DFT results

PBEsol gives TlAgHfTe3 (P21/m, no. 11) (remark: without LO-TO splitting) a highest Γ-point phonon frequency of 173 cm-1. r²SCAN+rVV10 gives NdPt6B2 (P6/mmm, no. 191) a maximum plasma frequency over all directions of 5.63 eV and a ħω_p,max − ħω_p,min of 0.39 eV.